Computed values

We ran r2SCAN+rVV10 on c-CeO$_2$(111) (fluorite, Fm-3m, free-standing slab, 5 cation layers) (51 Å² surface cell, 3 NH$_3$ added to each of the top and bottom faces) (remark: not checked against measurements) and found that its in-plane surface stress τ in the direction of the 7.67 Å cell vector (positive in tension) is 2.92 N/m, its surface stress f$_⊥$ (perpendicular to the 7.67 Å cell edge, positive for tension) is 3.03 N/m and its absolute in-plane shear surface stress parallel to the 7.67 Å cell edge is 0.03 N/m.